Computed values

r2SCAN+rVV10 run on porous organosilicate glass (SiCOH) with two methyl groups to three Si (modelled as Si27C18O45H54), reaction Si-CH3 + H2O → Si-OH + CH4 of one molecule with one Si-CH3 bond, at one 1.84 Å bond picked for a low transition state, with the attacked Si bonded to 3 O and 1 C, and the leaving C to 3 H and 1 Si at angles of 110°, 111° and 111° to the bond, before the molecule comes (remark: the glass is a bond-switching model) finished: QTAIM charge of the attacked Si center = 3.16 e, Bader charge on the leaving C atom = -0.72 e
r2SCAN+rVV10 run on hydrogenated amorphous silicon carbonitride (SiCN:H) with 39% H (modelled as Si36N22C28H54), reaction Si-C + NH3 → Si-NH2 + H-C of one molecule with one Si-C bond, at one 1.92 Å bond picked for a low transition state, with the attacked Si bonded to 2 N and 2 C, and the leaving C to 1 H and 3 Si at angles of 93°, 102° and 146° to the bond, before the molecule comes (remark: the glass is a bond-switching model) finished: QTAIM charge of the attacked Si center = 2.87 e, Bader charge on the leaving C atom = -2.11 e